Simulation summary

- Sc4TaCd5 in P4/mmm: DFT-r2SCAN heat of formation -0.1 eV/atom
- hexagonal Ge4 Hf1 Pd6 in P-6m2, #187: DFT-r2SCAN heat of formation -0.5 eV/atom